Calculated properties

Within vdW-DF2, Si(OEt)4 adsorbed on bare cubic TaN(100), distorted (molecular adsorbate, areal density 0.65 nm⁻²) (remark: the thin slab distorts; the surface is metastable, as it has a lower form) is found to have a shortest O_ads–Ta_surf bond distance of 2.24 Å.